DFT results

| crystal | space group | system | functional | remark | zero-phonon line energy E_ZPL for capture of an electron by the defect with charge +2 [eV] | lattice reorganization energy λ (e⁻ capture, initial q = +2) [eV] | mean phonon energy E_ph for capture of an electron by the +2 charge state [meV] | classical activation energy for non-radiative electron capture by a centre of charge +2 [eV] | emission maximum assuming radiative electron capture by a center of charge +2 [eV] | full width at half maximum of the emission band at 300 K for electron capture at charge +2 [eV] |
|---|---|---|---|---|---|---|---|---|---|---|
| ZrHfO4 | P-1 | Cu_i defect, ordered alloy | HSE06 | a lower state may be missing; this method missed its lab check on levels | 3.02 | 1.43 | 60 | 0.44 | 1.58 | 0.76 |